First-principles data

We ran PBE+D3(BJ) on Zn6Se3Te2S in P1, triclinic (remark: doubtful: it includes the strain energy of another functional's geometry) and found that its formation energy referenced to the P2 phases of Zn2SeTe and Zn2SeS is 11.82 meV/atom.